HSE06 gives In2Ni4ScLa (space group P-6m2) (keeping the LaYNi4In2 lattice) a density of states within about 0.2 eV of the Fermi level of 0.472 states/eV per atom.
PBEsol gives V3C2N (space group Immm) a density of states within about 0.2 eV of the Fermi level of 0.607 states/eV per atom, a shear modulus (Hill average) of 217.8 GPa, a Young's modulus (Hill average) of 535.8 GPa, a Poisson's ratio (Hill average) of 0.230, a longitudinal speed of sound in a polycrystal of 10.08 km/s and a transverse speed of sound in a polycrystal of 5.968 km/s.
HSE06+D3(BJ) predicts that La4AsPI4 (space group C2/m) (on the lattice of La4AsPBr4) has a density of states within about 0.2 eV of the Fermi level of 0.263 states/eV per atom.
r²SCAN gives scandium monogermanide (space group Cmcm) ([001]–[100] shear strain: +4.5%) a density of states within about 0.2 eV of the Fermi level of 0.473 states/eV per atom, a mean Fermi velocity of 4.711 10⁵ m/s, an energy relative to the unstrained cell of 12.54 meV/atom and a shear stress of 4.707 GPa.